DFT results

P substituting Cu at the metastable Σ5 (310)[001] symmetrical tilt grain boundary of θ-CuAl$_{2}$, ground-state solute position, one solute per 0.91 nm² of boundary by r2SCAN -> shortest P-Al distance from the solute 2.38 Å, Voronoi volume of the P solute 17.3 Å³
pyridine adsorbed on bare θ-TaN(0001), ending in Ta, adsorbed as the whole molecule, 1.12 per square nanometre by vdW-DF2 (remark: the same calculation in r2SCAN+rVV10 missed its lab check; the surface is metastable, as it has a lower form) -> adsorption energy (negative if bound) -1.29 eV
otherwise H-covered silicon(001)-2×1, strained by +1.5% in-plane, reaction Cl* + H* → HCl(g) (recombinative desorption; both atoms leave one Si atom) with both atoms from the first of two neighbouring top atoms that aren't dimerised (SiH-Cl and SiH-H), surface supercell of 2.44 nm² by r2SCAN+rVV10 -> H-Cl distance at the transition state (a bond that the reaction forms) 1.45 Å, Si-H distance at the transition state (a bond that the reaction breaks) 1.80 Å, Si-Cl distance at the transition state (a bond that the reaction breaks) 2.90 Å, lower bound on the transition state's imaginary frequency 132 cm-1
bare W(110) surface, H2 adsorbed on a full inhibitor layer of acetic acid (bound by AcOH → C2H3O2* + ½ H2; 7.4 per nm²), supercell area of 1.48 nm² by transition-state theory on r2SCAN+rVV10 (remark: this method missed its lab check on layers' densities and losses) -> log10 of the prefactor of molecular desorption in s⁻¹ (250 °C) 12.1, log10 of the rate constant of molecular desorption in s⁻¹ (150 °C) 12.7, log10 of the rate constant of molecular desorption in s⁻¹ (250 °C) 12.6, log10 of the rate constant of molecular desorption in s⁻¹ (350 °C) 12.5, log10 of the rate constant of molecular desorption in s⁻¹ (450 °C) 12.4
(101) surface of α-cristobalite SiO$_{2}$ with a single-silanol density of 4.9 nm⁻², N atom (in Cl2H3HfN2; bonded to H, N and Hf; accepting an H bond from O) of the adsorbed product of the step O-HfCl3* + N2H4 → O-HfCl2(NHNH2)* + HCl (earlier: HfCl4 binds at O-H and loses Cl as HCl), 0.61 nm⁻² coverage by r2SCAN ΔSCF on r2SCAN+rVV10 geometries (remark: not checked against measurements; the product may have lower forms) -> core-level N 1s binding-energy shift (relative to N bonded to 2 H and N in gaseous N2H4) -1.31 eV, initial-state part of the N 1s shift (relative to N bonded to 2 H and N in gaseous N2H4) 0.73 eV, final-state (screening) part of the N 1s shift (relative to N bonded to 2 H and N in gaseous N2H4) -2.04 eV
Ru [P63/mmc], off-center H on Ru's site by r2SCAN -> relaxation volume (216-site supercell) -3.0 Å³, distance from the defect atom to the nearest Ru atom 1.93 Å, displacement of the H defect atom from the center of its site 1.40 Å, Bader charge of the H defect atom -0.18 e
beta-trisilicon tetranitride [P6$_{3}$/m], Au$_\text{i}$ center, charge -1, atom: N with 3 Si at 1.72 to 1.77 Å, 4.4 Å from the defect by r2SCAN ΔSCF (remark: such values missed their lab check) -> core-level N 1s binding-energy shift (relative to the same site in the perfect crystal) -0.57 eV, core-level N 1s binding-energy shift (relative to the mean over N's sites in the perfect crystal) -0.88 eV, initial-state part of the N 1s shift (relative to the same site in the perfect crystal) -0.53 eV, final-state (screening) part of the N 1s shift (relative to the same site in the perfect crystal) -0.04 eV
low-density a-InGaZnO$_{4}$ (ρ = 4.75 g/cm³), Ga atom (bonded to 3 O and 1 H; to 4 O without the defect; 1.75 Å from the defect) at an O vacancy holding one H (charge +1; as H on metal; the missing O was bonded to 2 Ga and 1 Zn; nearest metals Ga at 1.7 Å, Ga at 1.9 Å, Zn at 2.3 Å, Ga at 3.6 Å and In at 3.8 Å) by r2SCAN (remark: not checked against measurements; a learned potential made the glass; without the cell's charged background, about 0.2 eV higher per unit of positive charge; with the core hole its sign may differ) -> initial-state Ga 1s binding-energy shift (relative to its element's mean in the defect-free film) 0.47 eV, initial-state Ga 1s binding-energy shift (relative to the same atom without the defect) 0.83 eV
MgRh$_{6}$P$_{4}$ [P$\bar{6}$m2], r²SCAN geometry by HSE06 + Boltzmann transport with a constant mean free path (remark: not checked against measurements) -> transverse orbital magnetoresistance Δρ/ρ (averaged over three axes, with field times mean free path at 100 T nm) 3.2 %, transverse orbital magnetoresistance Δρ/ρ (averaged over three axes, with field times mean free path at 1000 T nm) 78 %, longitudinal orbital magnetoresistance Δρ/ρ (averaged over three axes, with field times mean free path at 100 T nm) 1.9 %, longitudinal orbital magnetoresistance Δρ/ρ (averaged over three axes, with field times mean free path at 1000 T nm) 25 %
4H-carborundum, V$_\text{C}$-N$_\text{C}$ complex, 4H stacking, Q = -1 e, at C positions with 4-fold (1.89 Å) and 4-fold (1.88–1.90 Å) Si coordination by r2SCAN (remark: such values missed their lab check) -> initial-state C 1s binding-energy shift from the perfect crystal (one atom 4.7 Å from the defect's centre) -0.13 eV
aqueous conversion of [MoF5(H2O)] (octahedral, doublet) to [MoF5(H2O)2] (capped trigonal prismatic, doublet), H₂O(l) used to balance the equation by r2SCAN-D4/SMD//B3LYP-D4 with no outer waters (remark: not checked against measurements) -> standard Gibbs energy change at 25 °C 20.5 kJ/mol
copper [Fm$\bar{3}$m], cleavage along a (111) plane doped with S at Cu sites, Γ_S = 4.52 nm⁻² (1 per 4 primitive 2D cells), cell charge q = 0, cleaved between atomic planes spaced by 2.06 Å by r2SCAN (remark: not checked against measurements) -> change in the rigid work of separation per S atom (from the pure crystal's) -1.38 eV, peak traction (in rigid separation) 15.1 GPa, relative change in the peak traction (from the pure crystal's) -32.2 %
a-In–Ga–Zn–O with cation ratio In:Ga:Zn = 1:3:2, O atom (bonded to 4 Zn; 2.37 Å from the defect) at an O vacancy holding one H (charge -1; as H on metal; the missing O was bonded to 1 In, 1 Ga and 2 Zn; nearest metals Zn at 1.4 Å, Ga at 1.6 Å, Zn at 2.3 Å, In at 2.4 Å and Ga at 3.4 Å) by r2SCAN (remark: not checked against measurements; a learned potential made the glass; it may ionize in a larger cell; metals trap two of the electrons, and in HSE06 such forms are almost never as stable as charge +1; without the cell's charged background, about 0.2 eV higher per unit of positive charge; with the core hole its sign may differ) -> initial-state O 1s binding-energy shift (relative to its element's mean in the defect-free film) -0.36 eV, initial-state O 1s binding-energy shift (relative to the same atom without the defect) 0.30 eV
Heusler LiRhGa$_{2}$, r²SCAN geometry by LAK -> ballistic conductance per area (across the (001) plane) 0.918 ×10¹⁵ S/m², ballistic conductance per area (across the (110) plane) 0.888 ×10¹⁵ S/m², ballistic conductance per area (across the (111) plane) 0.920 ×10¹⁵ S/m²
free-standing (001) slab of polar orthorhombic (Pca21) HfO$_{2}$ with 6 cation layers, polar axis c, 1×2 cell, with 2 × (OH⁻ added on the positive face and H⁺ added on the negative face), doped with 1 Zr for Hf per 52 Å² cell, dopants in the middle layers by r2SCAN on r2SCAN+rVV10 geometries (remark: not checked against measurements) -> solution energy (taking up monoclinic ZrO2 and giving off monoclinic HfO2) -0.018 eV per Zr
vacuum-separated HfO$_{2}$ (110) slab containing 6 cation planes and constructed from the tetragonal structure (space group P42/nmc), Miller indices referred to a 3.6 × 3.6 × 5.2 Å cell, 1×2 surface cell, clean surfaces, symmetry-constrained by PBEsol on r2SCAN+rVV10 geometries (remark: not checked against measurements) -> energy of the crystal that it was cut from relative to the bulk monoclinic (P21/c) phase 134.8 meV per cation
initially bare NiAl(110), after adsorbing 13.0 S per nm², 0.92 nm² cell by r2SCAN+rVV10 (remark: a rebuilt layer, which a real surface needn't reach; this method missed its lab check on level shifts) -> work function 5.41 eV, change in work function from the unmodified surface 0.54 eV
a-In–Ga–Zn–O with cation ratio In:Ga:Zn = 4:2:3, In atom (bonded to 6 O at 2.08 to 2.29 Å), melt-quench model no. 5, without defects by r2SCAN with semicore states (remark: such values missed their lab check, which had only other elements; a learned potential made the glass) -> quadrupole coupling C_Q of ¹¹⁵In -273 MHz
indium monophosphide [F$\bar{4}$3m], Ga substituting for In at the (111) coherent twin boundary, rotation twin boundary, defect charge 0, with respect to the same defect in the bulk by HSE06 on r2SCAN geometries (VASP) (remark: not checked against measurements) -> site energy (1.3 Å from the fault's middle towards the anion face, in hexagonal stacking) 0.016 eV, site energy (2.1 Å from the fault's middle towards the cation face, in cubic stacking) 0.001 eV
alpha-Al2O3 [R-3c], N on O's site next to interstitial H, charge +1, spin 1/2, about C1 symmetry, nucleus: Al with 5 O at 1.82 to 2.01 Å and 1 N at 2.18 Å, 2.18 Å from the atom with the most spin by PBEsol on HSE06 geometries -> quadrupole coupling eQVzz/h of ²⁷Al 4.26 MHz, net spin on the atom (in its Voronoi cell) 0.005 electrons
gaseous Ta(OMe), name: methoxotantalum by PBE0-D3(BJ)//ωB97X-D3(BJ) (remark: not checked against measurements) -> vertical ionization energy 6.41 eV, vertical electron affinity 0.36 eV, adiabatic electron affinity 0.42 eV, anion vertical detachment energy 0.55 eV
amorphous In-Ga-Zn oxide (In:Ga:Zn = 5:1:6), O atom (neighbours In at 2.06 Å (which has 6 O), In at 2.07 Å (5 O), Zn at 2.25 Å (5 O), In at 2.27 Å (6 O)), defect-free, quenched sample 1 by HSE06 ΔSCF on r2SCAN geometries (remark: not checked against measurements; a learned potential made the glass) -> core-level O 1s binding-energy shift (relative to its element's mean in the defect-free film) -0.46 eV
bare C54-TiSi2(001), surface Ti atom (bonded to H and 8 Si; 0.1 Å below the adsorbate-free surface's top heavy atom) beside reacted HCl (split into Cl (on Ti) and H (on Si and Ti)), coverage 0.64 per nm² by PBEsol ΔSCF on r2SCAN+rVV10 geometries (remark: its lab check passed, but had no case like this; the thin slab distorts; the surface is metastable, as it has a lower form; includes a rearrangement of the slab; its calibration, in a metal, may not carry over; other products may be lower) -> core-level Ti 2p3/2 binding energy (from the Fermi level, calibrated to one measured line) 453.81 eV
oxygen interstitial (O_i) in amorphous In-Zn oxide with In:Zn = 2:1, site where it relaxes to a peroxide ion in the 0 charge state, one O coordinated to In at 2.11 and 2.23 Å, the other to Zn at 1.97 Å and In at 2.20 Å, Fermi level at the CBM, relative to ½O$_{2}$ by HISS (remark: a learned potential made the glass; not checked against measurements, and a related check on crystals missed; one site in one model) -> formation energy (charge 0) 0.52 eV, formation energy (charge -2) -0.86 eV
ordered Sc$_{0.125}$Al$_{0.875}$N [Cm], La$_\text{Sc}$ center, chemically ordered alloy by HSE06 -> zero phonon line (electron capture at charge +1) 4.42 eV, relaxation energy (electron capture at charge +1) 0.79 eV, mean phonon energy (electron capture at charge +1) 71 meV, lower bound on the Huang Rhys factor (electron capture at charge +1) 11.2, classical barrier to nonradiative capture (electron capture at charge +1) 4.13 eV, emission peak if radiative (electron capture at charge +1) 3.62 eV
La–Al co-doped polar o-phase ZrO$_{2}$ (Pca2_1) with La on 3.12% and Al on 3.12% of cation sites, compensated by vacancies on 1.56% of O sites, 0 GPa, Zr$_{30}$LaAlO$_{63}$ quasirandom supercell, single configuration by HSE06 (remark: not checked against measurements) -> Hill bulk modulus 191 GPa, Hill shear modulus 101 GPa
amorphous In-Ga oxide (In:Ga = 1:1), random O atom, defect-free by LAK with a full core hole on r2SCAN geometries (remark: such values missed their lab check; a learned potential made the glass) -> scatter (1σ) of the centroid of the O K-edge absorption (over 32 sites) 0.28 eV, centroid of the O K-edge absorption (over 528 to 548 eV, with 1 eV broadening, calibrated to ZnO's measured peak, mean over the 7 sites where it's bonded to 2 In and 1 Ga) 538.55 eV, centroid of the O K-edge absorption (over 528 to 548 eV, with 1 eV broadening, calibrated to ZnO's measured peak, mean over the 6 sites where it's bonded to 2 In and 2 Ga) 538.65 eV, centroid of the O K-edge absorption (over 528 to 548 eV, with 1 eV broadening, calibrated to ZnO's measured peak, mean over the 3 sites where it's bonded to 3 In) 538.17 eV, centroid of the O K-edge absorption (over 528 to 548 eV, with 1 eV broadening, calibrated to ZnO's measured peak, mean over the 5 sites where it's bonded to 3 In and 1 Ga) 538.33 eV, centroid of the O K-edge absorption (over 528 to 548 eV, with 1 eV broadening, calibrated to ZnO's measured peak, mean over the 8 sites where it's bonded to 1 In and 2 Ga) 538.74 eV
Si$_{40}$C$_{44}$H$_{60}$ model of a-SiC:H at 42 at% H, reaction Si-CH3 + HF → Si-F + CH4 of one molecule with one Si-CH3 bond, at one 1.89 Å bond picked for a low product, with the attacked Si bonded to 4 C, and the leaving C to 3 H and 1 Si at angles of 104°, 109° and 122° to the bond, before the molecule comes by r2SCAN+rVV10 (remark: the glass is a bond-switching model) -> Bader charge of the attacked Si 2.79 e, Bader charge of the leaving C -0.72 e
m-ZrO$_{2}$($\bar{1}$11) hydroxylated with 4.5 bridging OH nm⁻², reaction O-H* + Hf(NO3)4 → O-Hf(NO3)3* + HNO3, supercell area of 1.33 nm² by r2SCAN+rVV10 (remark: the saddle may be that of another motion) -> Bader charge of the reacting H atom at the transition state 0.66 e, Bader charge of the reacting Hf atom at the transition state 2.65 e
the gas-phase reaction Hf(CH3)2Cp2 → Hf(CH2)Cp2 + CH4 by r2SCAN-D4//PBE0-D3(BJ) (remark: not checked against measurements) -> reaction enthalpy at 298 K 169.9 kJ/mol
shandite Rh$_{3}$Tl$_{2}$S$_{2}$, r²SCAN geometry by LAK + Boltzmann transport with a constant relaxation time (remark: the same calculation in r2SCAN missed its lab check on Hall coefficients for a constant mean free path) -> ordinary weak-field Hall coefficient at 295 K (negative if electron-like) (field along a) 3.35 ×10⁻¹⁰ m³/C, ordinary weak-field Hall coefficient at 295 K (negative if electron-like) (field along c) 10.2 ×10⁻¹⁰ m³/C, ordinary weak-field Hall coefficient at 295 K (negative if electron-like) (averaged over directions) 5.65 ×10⁻¹⁰ m³/C
amorphous Ta$_{2}$O$_{5}$ with 4.7 OH/nm², reaction O-H* + MoOF4 → O-MoF4(OH)*, lateral cell area 1.27 nm², under 10 Pa of gas by transition-state theory on r2SCAN+rVV10 (remark: this method missed its lab check on sticking probabilities; a lower path may exist; a proton moves first, over the path's highest saddle; includes a surface proton's move; one patch of a glass that a learned potential made; other bonds change too; the slab has a lower form) -> log10 of the prefactor of the reaction from the adsorbed state in s⁻¹ (250 °C) 13.4, log10 of the rate constant of the reaction from the adsorbed state in s⁻¹ (250 °C) 10.3